## mixed-dimer (2×4) reconstruction of clean InP(001), neutral Se atom on P's site, 2.77 nm² surface cell
r²SCAN+rVV10 results
remark: this method missed its lab check; the reference's carrier lies at the surface, so it depends on that one's depth
energy of segregation from the seventh to the first (top) atomic layer, negative when favourable: -0.84 eV
segregation energy from the seventh atomic layer to the third atomic layer (negative if favourable): -0.51 eV
E<sub>seg</sub>(L7→L5), negative for favourable segregation: -0.12 eV